Computed values

Formula & Symmetry & Functional & Result \\
\hline
orthorhombic La$_3$In$_5$ & Cmcm, #63 & r2SCAN+rVV10 & formation energy -0.69 eV/atom \\
hexagonal Sr$_3$SbBO$_3$ & P6$_3$/mmc, #194 & r2SCANh & computed least direct gap 3.15 eV; computed band gap with spin-orbit coupling 2.90 eV; density 4.37 g/cm³; energy above competing phases -59 meV/atom \\
tetragonal KLiSe & P4/nmm, #129 & DD-r2SCANH with spin-orbit coupling & computed band gap 4.60 eV \\
rhombohedral SbSe$_2$ & R-3m, #166 & r2SCAN+D4 & volume 26.3 Å³/atom \\